Computed values

compound  system  functional  remark  ¹⁴N Fermi contact hyperfine constant [MHz]  ¹⁴N anisotropic hyperfine constant b (A∥ = a + 2b) [MHz]
wurtzite aluminum nitride  germanium on the aluminum site next to zinc on the aluminum site, charge +1, spin 1/2, about C1 symmetry, nucleus: N with 3 Al at 1.85 to 1.89 Å and 1 Zn at 1.95 Å, 3.29 Å from the atom with the most spin  r2SCAN on HSE06 geometries  in a test radical the isotropic part was over 25% off the all-electron value  4.14  3.97